First-principles data

Compound; Space group; System; Functional; E_vac − E_F [eV]
tin telluride (Sn2Te3); Pnma, #62; (102) slab, top layer Sn, then Te; r²SCAN+rVV10; 4.9
yttrium palladium silicide (Y4Pd3Si); Pmm2, #25; (011) slab, top layer Pd, then Pd and Y; r2SCAN; 3.8
CaNi4Sn2; I4/mcm; (110) surface, ending in Sn over 2 Ni; r2SCAN; 4.5
Cr-Al compound Cr4Al11; P-1, #2; (100) slab, top layer Al, then Al and 2 Al; r2SCAN; 4.2
Rh-Zn compound RhZn13; C2/m, #12; (001) slab, top layer Zn, then 2 Zn; r2SCAN; 4.2
Ba-In compound Ba9In4; I4/m, #87; (001) slab, top layer Ba9In4, then Ba9In4; r2SCAN; 2.5
Li-Pd-Tl compound LiPd2Tl; I4/mmm, #139; (112) slab, top layer LiPd2Tl, then LiPd2Tl; r2SCAN; 4.1
platinum phosphide (Pt5P2); C2/c, #15; (100) slab, top layer P, then Pt; r2SCAN; 5.1
HfZr5N3; Cmmm; (130) surface, ending in half a plane of N over HfZr2; r2SCAN; 3.6
zirconium manganese selenide (Zr6MnSe2); P-62m, #189; (11-20) slab, top layer Zr, then 2 Zr; r2SCAN; 3.5
zirconium vanadium phosphide (ZrV6P4); P-6m2, #187; (10-10) slab, top layer V, then 2 V; r2SCAN; 4.2
Mg-Ni-Ga compound Mg2Ni3Ga; R-3m, #166; (01-12) slab, top layer Mg, then 2 Ni; r2SCAN; 3.6
copper manganese chromium oxide (CuMnCrO4); Imma, #74; (011) slab, top layer Mn, then Cu; r2SCAN; 2.7
calcium cobalt phosphide (Ca2Co6P5); I4/mmm, #139; (001) slab, top layer P, then 2 Co and P; r2SCAN; 5.0
lanthanum osmium oxide (La3Os2O10); C2/m, #12; (111) slab, top layer a half layer of O, then O, La, OsO, O and O; r2SCAN; 4.9
Sc6Te2Se(001) surface; C2/m, #12; top layer Sc, then Se; r2SCAN; 3.2